First-principles data

crystal, case, functional, remark, r(Ru-H) [Å], length of the shortest ruthenium–ruthenium bond [Å], max. Ru-Ru bond distance [Å]
bare Ru(0001) slab, "surface Ru atom (bonded to H and 9 Ru; level with the adsorbate-free surface's top heavy atom) beside intact adsorbed SiHMe3, adsorbed at an areal density of 0.99/nm²", r2SCAN+rVV10, "at best metastable, as a reacted form is lower", 2.02, 2.60, 2.73